* hexagonal Sn5W8O22 (P63/m): r2SCAN+U bulk modulus B 74 GPa
* monoclinic TaNb5C6 (C2/m): r2SCAN meta-GGA bulk modulus B 316 GPa